Computed values

Crystal	Symmetry	System	Functional	Result
(010) AlHg₂KS₄ surface	I222	film 11.2 angstroms in thickness	r2SCAN+D3(BJ)-ATM	E_surf 0.3 J m-2
AuNaO₂	Cmcm	V_Au⁰, calculated in a cell of 48 atoms	DFT-PBEsol	net spin magnetization integrated over the cell 2.931 μ_B; maximum site-projected spin moment 0.342 μ_B